α-quartz SiO2(0001) with 9.7 geminal silanols per nm², N atom (in C8H26N4Sn; bonded to 2 C and Sn; one of 2 alike) of reacted Sn(NMe2)4 (turned into C8H26N4Sn (with H2 from the slab, on O)), coverage 0.70 per nm² by PBEsol ΔSCF on r²SCAN+rVV10 geometries (remark: its lab check passed, but had no case like this; other products may be lower) → N 1s binding energy (referenced to the vacuum level of the adsorbate-free surface, calibrated to one measured line) 404.30 eV
O-deficient, Sc-doped monoclinic HfO2 (P21/c), 12.5% of cation sites holding Sc and 3.12% of O sites empty for charge neutrality, cell and ions relaxed to zero stress, single Hf28Sc4O62 SQS cell by LDA → direction-averaged clamped-strain static permittivity 16.9, smallest principal component of the clamped static dielectric tensor 14.5, second-largest principal static permittivity at constant strain 17.6, maximum principal static dielectric constant, strain-clamped 18.6
ionizing collision of an electron with a free AlF(OH)2 molecule producing Al(OH)2 + F⁺ + 2e by PBE0-D3(BJ)//ωB97X-D3(BJ) (remark: not checked against measurements) → 0 K thermochemical limit for the reaction 23.90 eV
free-standing HfO2 slab (parent phase: monoclinic P21/c, orientation: (001), cation layers: 6), each face with 2 extra O in peroxide form per 26 Å² surface cell by r²SCAN+rVV10 (remark: not checked against measurements) → E_surf (mean of both faces, relative to the crystal and free O2 at 0 K) 2.3 J/m2, energy measured from the monoclinic (P21/c) bulk and a reservoir of free O2 at 0 K 632.1 meV per cation, ΔE per O added as peroxide (from bare film + O2, ΔE < 0 favourable) 0.223 eV, magnitude of the vacuum-level step across the film 0.00 eV, ionisation energy change ΔIE from the bare film (bulk band-edge reference, two-face average) 1.12 eV
gallium monophosphide, Ru_Ga defect, μ_tot(q = -1) = 2 μB, μ_tot(q = -2) = 3 μB by r²SCAN + one-dimensional multiphonon theory with HSE06 coupling (remark: the spin is unsure; such values missed their lab check badly, and real capture can be far faster) → direct multiphonon electron capture cross-section at 300 K, charge state -1 5.6e-17 cm²
amorphous In-Ga-Zn oxide (In:Ga:Zn = 1:1:4), Zn atom (bonded to 4 O; 3.38 Å from the defect) at an O vacancy (charge 0; the missing O was bonded to 1 Ga and 2 Zn; nearest metals Ga at 1.5 Å, Zn at 1.7 Å, Zn at 1.7 Å, Zn at 3.4 Å and Zn at 3.4 Å) by LAK on r²SCAN geometries (remark: such values missed their lab check; a learned potential made the glass; the sign means little, as η is near 1) → zinc-67 quadrupolar coupling C_Q 16.2 MHz
amorphous InZnO_x (In/Zn = 1/1), In atom (neighbours O at 2.15, 2.20, 2.21, 2.22, 2.36 and 2.39 Å; nearest metal In at 3.23 Å), sample 1, generated by quenching, no defect introduced by HSE06 ΔSCF on r²SCAN geometries (remark: not checked against measurements; a learned potential made the glass) → ΔBE(In 3d) relative to the In mean in the defect-free film 0.44 eV
gaseous PtF5 by ωB97M-V//ωB97X-D3(BJ) → multiplicity of the most stable spin state 2